DFT results

DFT-r2SCAN run on interstitial O near the interface of amorphous Al2O3 on amorphous InGa3Zn2O8, 0.9 Å into the amorphous InGa3Zn2O8 from interface 2, bonded to 1 Al + 1 Ga + 1 O at charge +2, bonded to 1 Ga + 1 In + 1 Zn at charge -2 (remark: one site in one model; the glass itself may hold the carrier; includes a wider rearrangement of the stack; the defect moves or rebonds away from this site; not converged with the cell's size; its depth differs with its charge; the same calculation in HSE06 missed its lab check) finished: E(0/-2) − EV, with EV of amorphous InGa3Zn2O8 = 0.58 eV
DD-r2SCAN run on beta-silicon nitride, Ir interstitial defect, net spin 1 μB at charge -2 and 0 μB at charge -3, in a metastable form at charge -2 (remark: one charge is never the lowest (negative U)) finished: transition level ε(2-/3-) measured from the VBM = 4.50 eV, transition level ε(2-/3-) measured down from the CBM = 2.45 eV